Within PBEsol, wurtzite ZnO with Be on 8.33% of the cation sites ((0001) film at +1% biaxial strain, one quasi-random Zn44Be4O48 cell) (remark: the same calculation in r2SCAN+rVV10 missed its lab check) is found to have an in-plane optical dielectric constant (perpendicular to c) of 4.86 and an out-of-plane optical dielectric constant (parallel to c) of 4.90.
Mg/Nb co-substituted wurtzite GaN with cation-site fractions of 33.3% Mg and 16.7% Nb (stress-free, one quasi-random Ga24Mg16Nb8N48 cell) was studied in PBEsol (remark: the same calculation in r2SCAN+rVV10 missed its lab check), where its in-plane optical dielectric constant (perpendicular to c) equals 6.40 and its out-of-plane optical dielectric constant (parallel to c) equals 6.77.
Na/Al co-substituted wurtzite ZnO with cation-site fractions of 16.7% Na and 16.7% Al (stress-free, one quasi-random Zn32Na8Al8O48 cell) was studied in PBEsol (remark: the same calculation in r2SCAN+rVV10 missed its lab check; the gap is narrow, which makes responses unsure), where its in-plane optical dielectric constant (perpendicular to c) equals 4.28 and its out-of-plane optical dielectric constant (parallel to c) equals 4.37.
wurtzite AlN with Sc on 33.3% of the cation sites ((0001) film at -1% biaxial strain, one quasi-random Al32Sc16N48 cell) was studied in r2SCAN (remark: the same calculation in r2SCAN+rVV10 missed its lab check), where its in-plane optical dielectric constant (perpendicular to c) equals 4.93 and its out-of-plane optical dielectric constant (parallel to c) equals 5.16.
Within r2SCAN, Sc-doped wurtzite GaN with Sc on 41.7% of cation sites ((0001) film at -2% biaxial strain, one quasi-random Ga28Sc20N48 cell) (remark: the same calculation in r2SCAN+rVV10 missed its lab check) is found to have an in-plane optical dielectric constant (perpendicular to c) of 5.75 and an out-of-plane optical dielectric constant (parallel to c) of 5.94.
Mg/Ta co-substituted wurtzite AlN with cation-site fractions of 25% Mg and 12.5% Ta ((0001) film at 0% biaxial strain, one quasi-random Al30Mg12Ta6N48 cell) was studied in LDA (remark: the same calculation in r2SCAN+rVV10 missed its lab check), where its in-plane optical dielectric constant (perpendicular to c) equals 5.13 and its out-of-plane optical dielectric constant (parallel to c) equals 5.57.
Al-substituted wurtzite Zn₀.₆₇Mg₀.₃₃O (cation-site fraction 4.17%) with compensating cation vacancies (cation-site fraction 2.08%) (stress-free, one quasi-random Zn29Mg16Al2O48 cell) was studied in LDA (remark: the same calculation in r2SCAN+rVV10 missed its lab check), where its in-plane optical dielectric constant (perpendicular to c) equals 3.88 and its out-of-plane optical dielectric constant (parallel to c) equals 3.96.
Ge-substituted wurtzite AlN (cation-site fraction 6.25%) with compensating cation vacancies (cation-site fraction 2.08%) (stress-free, one quasi-random Al44Ge3N48 cell) was studied in PBEsol (remark: the same calculation in r2SCAN+rVV10 missed its lab check), where its in-plane optical dielectric constant (perpendicular to c) equals 4.63 and its out-of-plane optical dielectric constant (parallel to c) equals 4.86.
Sc-doped wurtzite GaN with Sc on 41.7% of cation sites (stress-free, one quasi-random Ga28Sc20N48 cell) was studied in r²SCAN+rVV10 (remark: this method missed its lab check), where its in-plane optical dielectric constant (perpendicular to c) equals 5.82 and its out-of-plane optical dielectric constant (parallel to c) equals 6.01.
Ca/V co-substituted wurtzite AlN with cation-site fractions of 8.33% Ca and 4.17% V (stress-free, one quasi-random Al42Ca4V2N48 cell) was studied in PBEsol (remark: the same calculation in r2SCAN+rVV10 missed its lab check), where its in-plane optical dielectric constant (perpendicular to c) equals 5.05 and its out-of-plane optical dielectric constant (parallel to c) equals 5.33.
La-doped wurtzite AlN with La on 8.33% of cation sites ((0001) film at +2% biaxial strain, one quasi-random Al44La4N48 cell) was studied in r²SCAN+rVV10 (remark: this method missed its lab check), where its in-plane optical dielectric constant (perpendicular to c) equals 4.72 and its out-of-plane optical dielectric constant (parallel to c) equals 4.82.
Within LDA, Sr-doped wurtzite ZnO with Sr on 25% of cation sites (stress-free, one quasi-random Zn36Sr12O48 cell) (remark: the same calculation in r2SCAN+rVV10 missed its lab check) is found to have an in-plane optical dielectric constant (perpendicular to c) of 4.48 and an out-of-plane optical dielectric constant (parallel to c) of 4.51.
Within PBEsol, B/Y co-substituted wurtzite AlN with cation-site fractions of 4.17% B and 4.17% Y (stress-free, one quasi-random Al44B2Y2N48 cell) (remark: the same calculation in r2SCAN+rVV10 missed its lab check) is found to have an in-plane optical dielectric constant (perpendicular to c) of 4.76 and an out-of-plane optical dielectric constant (parallel to c) of 4.95.
Be-doped wurtzite ZnO with Be on 25% of cation sites ((0001) film at +2% biaxial strain, one quasi-random Zn36Be12O48 cell) was studied in r²SCAN+rVV10 (remark: this method missed its lab check), where its in-plane optical dielectric constant (perpendicular to c) equals 3.91 and its out-of-plane optical dielectric constant (parallel to c) equals 3.94.
Within r²SCAN+rVV10, Ga-doped wurtzite Al₀.₆₇Sc₀.₃₃N with Ga on 16.7% of cation sites ((0001) film at +3% biaxial strain, one quasi-random Al24Sc16Ga8N48 cell) (remark: this method missed its lab check) is found to have an in-plane optical dielectric constant (perpendicular to c) of 5.26 and an out-of-plane optical dielectric constant (parallel to c) of 5.54.
wurtzite AlN with Mg on 25% of the cation sites and Ta on 12.5% of the cation sites (stress-free, one quasi-random Al30Mg12Ta6N48 cell) was studied in r²SCAN+rVV10 (remark: this method missed its lab check), where its in-plane optical dielectric constant (perpendicular to c) equals 4.75 and its out-of-plane optical dielectric constant (parallel to c) equals 5.10.